Simulation summary

LaBiW2O9 (C2/c) was studied in r2SCAN meta-GGA, where its shear modulus of elasticity equals 20 GPa and its elastic modulus equals 50 GPa.